Computed values

crystal; system; functional; ground-state partial charge on zirconium from Bader analysis [e]; defect-induced change in the Bader charge on zirconium [e]
baddeleyite (ZrO2); complex formed by lanthanum substituting for zirconium and the hydrogen interstitial (La_Zr–H_i), charge 0, atom: Zr with 7 O at 2.12 to 2.20 Å and 1 H at 2.32 Å, 2.3 Å from the defect; r²SCAN; 2.65; -0.01